DFT results

Nb11 Os1 (space group Immm) by DFT (r2SCAN) => longest Os bond length in the first coordination shell 2.817 Å
Al1 Ga1 La1 Zn2 (space group Imm2) by rMS-RPBEl (remark: doubtful: it includes the strain energy of another functional's geometry) => formation enthalpy -0.51 eV atom⁻¹